Computed values

Q: What does DFT-PBE give for a (11-20)-oriented surface of N2NbZr (space group P-6m2) (thickness t = 4.6 Å)?
A: The surface energy is 2.28 J/m².

Task: estimate the PBE+D3(BJ) result for a (101)-oriented surface of Bi2O2Se (bismuth oxyselenide) (space group I4/mmm) (thickness t = 11.2 Å).
Answer: electron affinity 3.22 eV

Task: estimate the SevenNet-0 (machine-learned potential) result for a (010)-oriented surface of AgTeTl (space group Pnma) (thickness t = 7.4 Å) (remark: doubtful: the cells may differ in a second way, such as a distortion that only some of them made, so their differences needn't come from the stated change).
Answer: surface energy 0.17 J/m²

Q: What does DFT-PBE give for neutral v(Mo) (site 3 of 3) in Mo7N8Ta (space group P3m1) (supercell size: 32 atoms)?
A: The density of states within about 0.4 eV of the Fermi level is 0.454 states/eV per atom.